r2SCAN-D4//ωB97X-D3(BJ) gives the gas-phase reaction Al(CH3CH(CH3)O)(CH3)2 + cyclo[OSiH2OSiH2OSiH2OSiH2] → Al(OSiH2OSiH2OSiH2OSiH2CH3)(CH3CH(CH3)O)(CH3) (second reactant: a molecular model of a siloxane ring of four Si; surface modeled: silica) (remark: not checked against measurements; the new group bends back onto the metal, which a surface may not allow) an enthalpy of reaction at 298 K of -140.0 kJ/mol.

optB88-vdW//rev-vdW-DF2 gives the breakup of surface-bound C2H5 into surface-bound CH3CH and H fragments on (021)-oriented, Si-terminated C49 TiSi2 (crystal axes chosen so that a < c < b) (remark: not checked against measurements) a ΔE of reaction with adsorbates at infinite separation of 0.47 eV.

DFT (PBEsol) gives orthorhombic Pca2₁ ZrO2 (coherent (nucleation-free) switching through Pbcm, oxygen shifting across the cation planes, (001) film, 0% biaxial strain) (remark: not checked against measurements) a ferroelectric switching barrier of 137.2 meV per formula unit and a c-axis spontaneous polarization, half the polarization change on switching of 66.2 μC/cm².

rev-vdW-DF2 gives In on Bi's site in free-standing monolayer BiOCl (remark: such values missed their lab check) a charge-state transition level (0/+2) referenced to the VBM of -0.27 eV, a charge-state transition level (0/+2) under the CBM of 3.02 eV, a defect level ε(+2/0) with respect to the vacuum level of -7.93 eV, a charge-state transition level (-2/0) referenced to the VBM of 2.55 eV, a charge-state transition level (-2/0) under the CBM of 0.21 eV and a defect level ε(0/-2) with respect to the vacuum level of -5.11 eV.